Simulation summary

Calculations on W-site Sb (site 1 of 3) in W₃MoSe₇Te (space group No. 8) (1 in 6) with r²SCAN+rVV10+SOC (remark: doubtful: it includes the strain energy of another functional's geometry) yield a substitution energy of 4.04 eV.
Calculations on Nb substituting for W in WMoS2Te2 (space group P3m1) (1 in 4) with rev-vdW-DF2 yield a substitution energy of -1.23 eV.
With SevenNet-l3i5 (machine-learned potential), we obtain for P substituting for C in 2H-SiC (space group P63mc) (1 in 24) a substitution energy of 1.41 eV.
With r²SCAN+SOC, we obtain for B-site Si in WB₄ (space group No. 71) (under +1.5% of biaxial strain in the (001) plane, 1 in 32) (remark: doubtful: it includes the strain energy of another functional's geometry) a substitution energy of 1.21 eV.
With PET-OMat-S (machine-learned potential), we obtain for Al-site Zn in BaAlGe (space group No. 187) (under +2.25% of biaxial strain in the (0001) plane (on the ordered crystal's own axes), 1 in 8) a substitution energy of -0.16 eV.
Calculations on Ti-site Sc in AlB2-type TiB₂ (space group No. 191) (1 in 8) with MACE-MPA-0 (machine-learned potential) yield a substitution energy of 0.85 eV.
With MACE-MPA-0 (machine-learned potential), we obtain for Ge substituting for Al in W2AlGaB2 (space group C2) (1 in 5) a substitution energy of 1.21 eV.
With MACE-MPA-0 (machine-learned potential), we obtain for Be-site B in beta-BeO (1 in 16) a substitution energy of 2.20 eV.
With r2SCAN meta-GGA, we obtain for Se-site P in clausthalite (PbSe) (1 in 16) a substitution energy of 2.05 eV.
With DFT-LDA, we obtain for Hf-site Sc (next to 4 S and 2 Se) in Hf₃ZrS₅Se₃ (space group No. 8) (1 in 6) (remark: doubtful: it includes the strain energy of another functional's geometry) a substitution energy of 0.14 eV.
With MACE-MPA-0 (machine-learned potential), we obtain for Ni-site Au in Co₃NiSi₄ (space group No. 146) (1 in 4) a substitution energy of 2.81 eV.
With DFT (PBEsol), we obtain for As-site C (site 2 of 2) in Nb₄As₃P (space group No. 5) (1 in 12) (remark: doubtful: it includes the strain energy of another functional's geometry) a substitution energy of 2.17 eV.
Calculations on Zn-site Cu (site 2 of 2) in MgZn₄O₅ (space group No. 139) (1 in 20) with r²SCAN+rVV10 (remark: doubtful: it includes the strain energy of another functional's geometry) yield a substitution energy of 2.11 eV.
With DFT (PBE), we obtain for Se substituting for As in Al2PAs (space group R3m) (1 in 13) (remark: doubtful: it includes the strain energy of another functional's geometry) a substitution energy of 0.23 eV.
Calculations on Ag-site Au in MgAg₂Al (space group No. 225) (1 in 16) with PET-OMat-S (machine-learned potential) yield a substitution energy of -0.72 eV.
Calculations on N-site S in gamma-Ge₃N₄ (1 in 16) with PBE+D3(BJ) (remark: doubtful: it includes the strain energy of another functional's geometry) yield a substitution energy of 2.13 eV.
With DFT (PBE), we obtain for As substituting for Ge in GeSi3 (space group R3m) (1 in 7) a substitution energy of 0.45 eV.
Calculations on Ge-site In in GeSiO₄ (space group No. 65) (under +1.6% of biaxial strain in the (001) plane ({001} on the underlying tetragonal axes), 1 in 4) with DFT (PBEsol) (remark: doubtful: it includes the strain energy of another functional's geometry) yield a substitution energy of 3.07 eV.
With r2SCAN meta-GGA, we obtain for Se-site Sb (site 2 of 3) in Pb₄SnSe₅ (space group No. 166) (1 in 20) (remark: doubtful: it includes the strain energy of another functional's geometry) a substitution energy of 1.85 eV.
Calculations on Mg-site Y in MgZn₂O₃ (space group No. 8) (1 in 6) with DFT (PBE) (remark: doubtful: it includes the strain energy of another functional's geometry) yield a substitution energy of -1.19 eV.
Calculations on Sn-site Ag (site 1 of 4) in Sn₄Ge₂SeTe₅ (space group No. 156) (1 in 12) with DFT (PBE) yield a substitution energy of 0.66 eV.
Calculations on C-site P (next to 3 Si and 1 Ta) in TaWSi₂C₄ (space group No. 156) (1 in 16) with r²SCAN+rVV10 (remark: doubtful: it includes the strain energy of another functional's geometry) yield a substitution energy of -0.36 eV.
With DFT (PBEsol), we obtain for Ta-site Zr in TaNbP₂ (space group No. 44) (1 in 9) a substitution energy of -0.42 eV.
Calculations on N-site O in ZrNbN₂ (space group No. 187) (1 in 18) with MACE-MPA-0 (machine-learned potential) yield a substitution energy of -1.11 eV.
With RPBE, we obtain for Sn-site Bi (next to 4 Hf, 4 Ni and 2 Ti) in HfTiNi₂Sn₂ (space group No. 31) (1 in 8) (remark: doubtful: it includes the strain energy of another functional's geometry) a substitution energy of 0.88 eV.
With PET-OMat-S+D3(BJ) (machine-learned potential), we obtain for Se-site S (site 1 of 2) in rhombohedral InSe (1 in 14) a substitution energy of -0.21 eV.
With PET-OMAD-S (machine-learned potential), we obtain for S-site As (next to 1 Cd and 3 Hg) in CdHgS₂ (space group No. 156) (1 in 18) a substitution energy of 1.40 eV.
With r2SCAN meta-GGA, we obtain for Zr-site Hf in C15 ZrV₂ (1 in 8) a substitution energy of -0.08 eV.
With DFT (PBEsol), we obtain for As-site Si (site 1 of 8) in InGa₃As₄ (space group No. 8) (1 in 24) a substitution energy of 1.25 eV.
Calculations on Zr-site Hf in ZrTiH₄ (space group No. 12) (1 in 4) with PET-MAD-S 1.6 (machine-learned potential) (remark: doubtful) yield a substitution energy of 0.20 eV.
Calculations on Fe-site Ni in FeNbSe₄ (space group No. 187) (1 in 4) with SevenNet-l3i5 (machine-learned potential) (remark: doubtful: it includes the strain energy of another functional's geometry) yield a substitution energy of 0.17 eV.
Calculations on N-site C in Al₂GaBNP₃ (space group No. 38) (1 in 4) with MACE-MPA-0 (machine-learned potential) yield a substitution energy of 1.97 eV.